First-principles data

Ca2Pt2In3Sn [Cm]; PET-OMAD-S (machine-learned potential); formation energy: -0.74 eV per atom
monazite-type strontium selenate, (0 0 1) facet, slab thickness = 3.5 Å; HSE06 hybrid DFT; average nearest-neighbor distance ⟨d_NN⟩: 1.781 Å; extent of the slab's atomic coordinates along the surface normal: 3.141 Å; minimum interatomic distance: 1.631 Å
TiVMo2N4 [P-6m2], (11-20) facet, slab thickness = 7.0 Å; HSE06 hybrid DFT (remark: doubtful: it includes the strain energy of another functional's geometry); surface energy γ: 2.84 J/m^2
BaLa2SnO6 [P2_1/c], (0 0 1) facet, slab thickness = 4.4 Å; HISS; theoretical E_g^dir: 3.677 eV